low-density a-InGaZnO4 model with ρ = 5.53 g·cm⁻³, O atom (neighbours Ga at 2.10 Å (which has 4 O), In at 2.13 Å (5 O), In at 2.13 Å (6 O), In at 2.19 Å (6 O); 3.84 Å from the defect) at interstitial H (charge -1; as H on metal; nearest metals Ga at 1.7 Å, Zn at 1.8 Å, Zn at 2.1 Å, Zn at 3.3 Å and Ga at 3.7 Å) | r2SCAN (remark: such values missed their lab check; a learned potential made the glass; usually not the lowest form at this charge; includes a lasting rearrangement of the glass) | quadrupole coupling C_Q of ¹⁷O: -1.88 MHz | field-gradient asymmetry η: 0.51
amorphous indium-zinc oxide (1:1 In:Zn), O atom (bonded to 3 In and 1 Zn; 3.66 Å from the defect) at interstitial H (charge -1; as a hydroxyl; nearest metals Zn at 2.0 Å, In at 2.4 Å, In at 2.7 Å, In at 2.7 Å and In at 3.0 Å) | HSE06 on r²SCAN geometries (remark: such values missed their lab check; a learned potential made the glass; metals trap two of the electrons, and in HSE06 such forms are almost never as stable as charge +1) | quadrupole coupling C_Q of ¹⁷O: 2.50 MHz